DFT results

Q: What does r2SCAN + spin-orbit coupling give for p-type conduction in monoclinic InSe2 (C2/m) (remark: The undoped crystal's own electrons and holes change the coefficient by 10 μV/K or more up to 10¹⁸ per cm³ at 600 K and up to 10¹⁹ at 900 K, and the second set's often at heavier doping and lower temperature too. Those values, of which some even have their sign reversed, hang on the gap, and on giving electrons and holes the same relaxation time. r2SCAN usually makes a gap too narrow. HSE06 gives these bands a gap of 0.87 eV)?
A: The thermopower S with 1e+18 carriers/cm³ at 900 K is -36 μV/K, the thermopower S with 1e+19 carriers/cm³ at 900 K is 342 μV/K, the thermopower S with 1e+20 carriers/cm³ at 900 K is 279 μV/K and the thermopower S with 1e+21 carriers/cm³ at 900 K is 116 μV/K.

Q: What does HSE06 + spin-orbit coupling give for n-type conduction in tetragonal AlGaSe4Zn (I-4)?
A: The thermopower S with 1e+18 carriers/cm³ at 900 K is -453 μV/K, the thermopower S with 1e+19 carriers/cm³ at 900 K is -265 μV/K and the thermopower S with 1e+20 carriers/cm³ at 900 K is -137 μV/K.

Q: What does HSE06 + spin-orbit coupling give for p-type conduction in cubic antiperovskite BrLi3O?
A: The thermopower S with 1e+18 carriers/cm³ at 900 K is 856 μV/K, the thermopower S with 1e+19 carriers/cm³ at 900 K is 658 μV/K, the thermopower S with 1e+20 carriers/cm³ at 900 K is 460 μV/K and the thermopower S with 1e+21 carriers/cm³ at 900 K is 269 μV/K.

Task: estimate the r2SCAN + spin-orbit coupling result for holes in BiCuO3 (Pnma) (remark: The undoped crystal's own electrons and holes change the coefficient by 10 μV/K or more up to 10¹⁸ per cm³ at 600 K and up to 10²⁰ at 900 K, and the second set's often at heavier doping and lower temperature too. Those values, of which some even have their sign reversed, hang on the gap, and on giving electrons and holes the same relaxation time. r2SCAN usually makes a gap too narrow. HSE06 gives these bands a gap of 1.58 eV).
Answer: thermopower S with 1e+18 carriers/cm³ at 900 K -41 μV/K, thermopower S with 1e+19 carriers/cm³ at 900 K 192 μV/K, thermopower S with 1e+20 carriers/cm³ at 900 K 406 μV/K and thermopower S with 1e+21 carriers/cm³ at 900 K 224 μV/K

Q: What does HSE06 + spin-orbit coupling give for p-type conduction in orthorhombic BCaGaO4 (Ccc2) (remark: The holes are so heavy that they may hop rather than move in bands, which the calculation assumes)?
A: The thermopower S with 1e+18 carriers/cm³ at 900 K is 886 μV/K, the thermopower S with 1e+19 carriers/cm³ at 900 K is 687 μV/K, the thermopower S with 1e+20 carriers/cm³ at 900 K is 489 μV/K and the thermopower S with 1e+21 carriers/cm³ at 900 K is 288 μV/K.

Q: What does HSE06 + spin-orbit coupling give for p-type conduction in stillwellite-type BO5PPb?
A: The thermopower S with 1e+18 carriers/cm³ at 900 K is 829 μV/K, the thermopower S with 1e+19 carriers/cm³ at 900 K is 631 μV/K, the thermopower S with 1e+20 carriers/cm³ at 900 K is 432 μV/K and the thermopower S with 1e+21 carriers/cm³ at 900 K is 236 μV/K.

Q: What does HSE06 + spin-orbit coupling give for n-type conduction in tetragonal Ni4Sb4TiZr2 (I-42m)?
A: The thermopower S with 1e+18 carriers/cm³ at 900 K is -131 μV/K, the thermopower S with 1e+19 carriers/cm³ at 900 K is -421 μV/K, the thermopower S with 1e+20 carriers/cm³ at 900 K is -302 μV/K and the thermopower S with 1e+21 carriers/cm³ at 900 K is -136 μV/K.

Q: What does HSE06 + spin-orbit coupling give for n-type conduction in trigonal CaMg2P2 (P-3m1)?
A: The thermopower S with 1e+18 carriers/cm³ at 900 K is -680 μV/K, the thermopower S with 1e+19 carriers/cm³ at 900 K is -482 μV/K, the thermopower S with 1e+20 carriers/cm³ at 900 K is -286 μV/K and the thermopower S with 1e+21 carriers/cm³ at 900 K is -108 μV/K.

Task: estimate the HSE06 + spin-orbit coupling result for n-type conduction in monoclinic Ba2Hf3O8 (C2/m).
Answer: thermopower S with 1e+18 carriers/cm³ at 900 K -688 μV/K, thermopower S with 1e+19 carriers/cm³ at 900 K -491 μV/K, thermopower S with 1e+20 carriers/cm³ at 900 K -300 μV/K and thermopower S with 1e+21 carriers/cm³ at 900 K -140 μV/K

Task: estimate the r2SCAN + spin-orbit coupling result for p-type conduction in monoclinic O6Pb4Ti (Cc).
Answer: thermopower S with 1e+18 carriers/cm³ at 900 K 757 μV/K, thermopower S with 1e+19 carriers/cm³ at 900 K 558 μV/K, thermopower S with 1e+20 carriers/cm³ at 900 K 360 μV/K and thermopower S with 1e+21 carriers/cm³ at 900 K 160 μV/K

Task: estimate the r2SCAN + spin-orbit coupling result for n-type conduction in orthorhombic ClMg2O4P (Pna2_1).
Answer: thermopower S with 1e+18 carriers/cm³ at 900 K -529 μV/K, thermopower S with 1e+19 carriers/cm³ at 900 K -333 μV/K and thermopower S with 1e+20 carriers/cm³ at 900 K -152 μV/K

Task: estimate the r2SCAN + spin-orbit coupling result for holes in Sr3ZnO4 (Cmmm).
Answer: thermopower S with 1e+18 carriers/cm³ at 900 K 849 μV/K, thermopower S with 1e+19 carriers/cm³ at 900 K 651 μV/K, thermopower S with 1e+20 carriers/cm³ at 900 K 453 μV/K and thermopower S with 1e+21 carriers/cm³ at 900 K 260 μV/K